DFT results

Compound	Space group	Case	Theory	Remark	Result
MnGeO4	P21/c	-	r²SCAN	-	shear modulus 141 GPa; Young modulus 357 GPa
LuPd2Ag2	Cmmm	-	r²SCAN	-	shear modulus 52 GPa; Young modulus 138 GPa
GeSiS4	#82	-	r2SCAN+rVV10	-	compression modulus 30 GPa
NiSeO4	#63	-	r2SCAN+U	-	ω_max(Γ) without LO-TO splitting 939 cm-1; relative contribution of the strongest band to the total infrared intensity 29 %; integrated molar absorption coefficient of the strongest IR line 815 km/mol per formula unit; summed intensity of all IR-active modes per unit volume 40.47 km/mol per Å³; strongest IR peak wavenumber 746 cm-1
vanadium boride VB	#141	(114) surface	r²SCAN	-	surface energy 3.75 J m⁻²
AgZnGaS3	Cm	-	r²SCAN	-	compression modulus 71 GPa
copper mercury gallium telluride CuHg3GaTe5	#20	-	r2SCAN+rVV10	-	formation energy from the elements -0.21 eV/atom
lanthanum ruthenium carbide LaRu3C	#221	(111) surface	r2SCAN+rVV10	-	surface energy 2.13 J m⁻²
titanium niobium oxide TiNb3O6	#182	-	r²SCAN	the magnetic order is undecided	highest magnetic moment on any atom 0.73 μB; net magnetization 0.10 T; magnetic energy difference ΔE = E_other − EFM (lowest-energy other order) 1 meV per magnetic atom
lanthanum actinium rhodium oxide La2AcRhO7	#63	-	an independent-particle absorption spectrum (r2SCAN, shifted to HSE06's gap)	by direct transitions alone, 0.24 eV above the indirect gap	threshold energy hν for an absorption coefficient of 1 per micron 1.21 eV
rubidium copper arsenide RbCu6As2	#139	-	r²SCAN	-	formation energy from the elements -0.10 eV/atom
scandium titanium tungsten carbide ScTiWC3	#156	-	r²SCAN	-	total magnetic moment per atom 0.00 Bohr magnetons per atom
yttrium gallium selenide Y4GaSe3	#139	-	r²SCAN	-	volume 24.4 Å³/atom
KGeTaO5	#33	-	r²SCAN	-	density 5.00 g cm⁻³; decomposition energy (negative if stable) -7 meV/atom; cohesive energy (E_coh) 5.88 eV/atom
AlTi3Si3O12N	#146	-	r2SCAN, of the electrons alone, at long wavelengths	-	Δn 0.123; refractive index (RI) 2.038
Cs4HgCdSn2 intermetallic	#84	-	r2SCAN+rVV10	-	density 4.86 g cm⁻³; decomposition energy (negative if stable) 44 meV/atom; cohesive energy (E_coh) 1.81 eV/atom